First-principles data

Ru₅CoTiTa in Pm, monoclinic | GGA-PBEsol | density of states within about 0.4 eV of the Fermi level 1.157 states/eV per atom | highest zone-centre vibration of the computed cell 240.8 cm⁻¹ | energy of mixing from TaTiCo6 and TaTiRu6 in the Pmm2 structure 15.12 meV/atom
Ni₃PtCo₃Mn in Pmm2, orthorhombic, Cu substituting for Co (next to 4 Co, 2 Mn, 4 Ni and 2 Pt), 1 in 12 | GGA-PBEsol | density of states within about 0.4 eV of the Fermi level 1.346 states/eV per atom | spin polarisation near the Fermi level -24.74 % | net spin moment of the cell 37.41 μB | largest spin moment on one atom 2.924 μB
Fe5Co3Pt8 in Pm | HSEsol | density of states within about 0.4 eV of the Fermi level 0.298 states/eV per atom | spin polarisation near the Fermi level -26.64 % | largest spin moment on one atom 3.565 μB
L12 Pd₃Ti in Pm3̄m, cubic, Li substituting for Ti, 1 in 8 | GGA-PBEsol (remark: doubtful: the average over energy may be far from the value at the Fermi level itself, and can even change the other way) | density of states within about 0.4 eV of the Fermi level 0.433 states/eV per atom
Ga₆N₃P₂As in Pm, monoclinic | HSE | density of states within about 0.4 eV of the Fermi level 0.012 states/eV per atom
Ba7Bi3O2 in I4/mmm, neutral Bi vacancy (12-fold site), 24-atom cell | r²SCAN | density of states within about 0.4 eV of the Fermi level 0.681 states/eV per atom
ScTi3As2 in I4mm, neutral As-on-Ti antisite (5-fold site), 30-atom cell | SCAN | density of states within about 0.4 eV of the Fermi level 0.799 states/eV per atom
Pd₉PtNb₂ in P4/mmm, tetragonal, neutral missing Nb atom, 24-atom cell | HSEsol (remark: doubtful) | density of states within about 0.4 eV of the Fermi level 0.457 states/eV per atom